Q: What does PET-OMAD-S (machine-learned potential) give for Ba2SrIn2As4 in C2/m?
A: The bulk modulus B0 is 38 GPa.

Task: estimate the r2SCAN+SOC result for neutral Ag(Au) (site 1 of 3) in orthorhombic Sr2Au4AgGa3 in C222, #21 (supercell of 30 atoms).
Answer: DOS within ~0.4 eV of EF 0.401 states/eV per atom

Task: estimate the r2SCAN result for Li(Ga) (8-fold site) in tetragonal CaRhGa3 in I4mm, #107 (sublattice concentration 1/15).
Answer: ΔE_sub 0.53 eV

Task: estimate the rVV10 result for Se(S) (site 1 of 4) in monoclinic TaSn3S8 in P2/m, #10 (sublattice concentration 1/16).
Answer: ΔE_sub 0.31 eV

Q: What does optB88-vdW give for CsCl-type RhIn in Pm-3m?
A: The DOS within ~0.4 eV of EF is 0.555 states/eV per atom.

Task: estimate the LDA result for a (001)-oriented monoclinic NaAsS2 surface in C2/c, #15 (13.7 Å thick) (remark: doubtful: it includes the strain energy of another functional's geometry).
Answer: specific surface energy 0.33 J m-2

Task: estimate the r2SCAN+SOC result for HfZrMoZn in P4mm.
Answer: DOS within ~0.4 eV of EF 0.824 states/eV per atom

Task: estimate the r2SCAN result for a (001)-oriented orthorhombic Ba2PdO3 surface in Immm, #71 (19.8 Å thick).
Answer: electron affinity 2.10 eV

Task: estimate the r2SCAN result for a neutral Pb-on-S antisite in MgPbSSe in P2/m (32-atom cell).
Answer: average outward breathing displacement of the defect's nearest neighbours 0.186 Å and largest host-atom relaxation distance 0.432 Å

Q: What does PBEsol give for a neutral Nb vacancy (next to 2 Nb and 6 Ru) in Nb2Ru in P-3m1 (54-atom cell, Ru-rich)?
A: The defect formation energy is 2.59 eV.

Q: What does r2SCAN give for neutral v(P) (site 5 of 5) in trigonal In2Al4P5As in P3m1, #156 (supercell of 48 atoms) (remark: doubtful: the moment doesn't fit the electron count, so bands are partly filled on this k-mesh)?
A: The theoretical maximum gap around the Fermi energy is 0.447 eV and the theoretical energy gap between occupied and unoccupied states is 0.000 eV.

Task: estimate the r2SCAN result for orthorhombic Ti3W in Cmcm, #63.
Answer: ΔHf 0.06 eV per atom

Q: What does LDA give for MnCo5 in Amm2 (remark: doubtful: it includes the strain energy of another functional's geometry)?
A: The ΔHf is 0.00 eV per atom.

Q: What does HSE06 give for a neutral Ru-on-Pt antisite in CaRuPtSi2 in I-4m2 (25-atom cell, from the pure elements) (remark: doubtful: it includes the strain energy of another functional's geometry)?
A: The defect formation energy is 0.61 eV.

Q: What does PBEsol give for the (11-20) surface of BaVF6 in R-3m (7.4 Å film)?
A: The work function φ is 5.49 eV.

Task: estimate the HSE06+D3(BJ) result for monoclinic HfTi2TaS2Te5Se in Pm, #6.
Answer: theoretical electronic band gap 0.00 eV